We ran vdW-DF-C09 on a freestanding sheet of Bi3Te4 (remark: doubtful) and found that its DOS near EF (about ±0.4 eV) is 0.448 states/eV per atom.
We ran BEEF-vdW on an Ag-for-Au substitution (Ag_Au) (site 1 of 2) in tetragonal VAu3 in I4/mmm (on 1 of 24 sublattice sites) and found that its DOS near EF (about ±0.4 eV) is 0.885 states/eV per atom, its cell spin magnetic moment is 0.026 μ_B and its maximum site-projected spin moment is 2.394 μ_B.
When Au substituting for Ni (12-fold site) in LaNi6Cu6 in C2/m (1 in 12) is calculated with HSEsol, the DOS near EF (about ±0.4 eV) is 0.382 states/eV per atom.
When Ta substituting for Sn (site 4 of 4) in Sn4S6SeTe in P3m1 (1 in 16) is calculated with rVV10, the DOS near EF (about ±0.4 eV) is 0.243 states/eV per atom.
When Ca2PtZn3Ga4 in P-4m2 is calculated with PBEsol, the DOS near EF (about ±0.4 eV) is 0.437 states/eV per atom.
We ran LDA on a Sn-for-Si substitution (Sn_Si) in hexagonal Ti3SiN2 in P63/mmc (on 1 of 8 sublattice sites) and found that its DOS near EF (about ±0.4 eV) is 0.414 states/eV per atom.
We ran mBEEF on cubic Nb8Mn5Fe3 in Pm-3m and found that its DOS near EF (about ±0.4 eV) is 0.576 states/eV per atom, its spin polarization near the Fermi level is 33.84 % and its maximum site-projected spin moment is 1.746 μ_B.
When a neutral Te-on-Pd antisite defect (Te_Pd) (12-fold site) in a sheet of Pd5SnTe2 (calculated in a cell of 32 atoms) is calculated with HSE06, the DOS near EF (about ±0.4 eV) is 0.403 states/eV per atom.